Calculated properties

formula	symmetry	method	remark	energy of mixing from Ta2Rh2In and Nb2Rh2In in the I4/mmm structure [meV/atom]
orthorhombic In2 Nb3 Rh4 Ta1	Amm2	LDA	doubtful: it includes the strain energy of another functional's geometry	1.057